Computed values

TM run on Ti2PdB2 in #65 finished: electronic DOS in a window of about ±0.2 eV centered on the Fermi energy = 0.551 states/eV per atom